Computed values

## half-Heusler DyNiSb
DFT-r2SCAN results
shear modulus G: 63.3 GPa
E: 157 GPa
Poisson ratio: 0.24
density: 9.07 g/cm^3
hydrostatic bulk modulus: 101 GPa
universal elastic anisotropy index: 0.24

## Ni2RhIr2 in P-3m1
DFT-r2SCAN results
C<sub>abs</sub>/V of a small sphere in water (400–700 nm): 8.8 μm²/μm³
C<sub>abs</sub>/V of a small sphere in water (700–1350 nm): 1.9 μm²/μm³